Calculated properties

crystal & space group & system & method & remark & equilibrium activation energy of diffusion by Rh vacancies, from its most stable site (Rh-rich) [eV] & equilibrium activation energy of diffusion by Rh vacancies, from its most stable site (Si-rich) [eV] \\
\hline
RhSi (rhodium monosilicide) & Pnma, #62 & dissolved W, rich limits set by the pure elements or spontaneous vacancies, ignoring other compounds & PBEsol on r2SCAN geometries & the same calculation in r2SCAN missed its lab check; this route is in doubt & 5.73 & 3.63 \\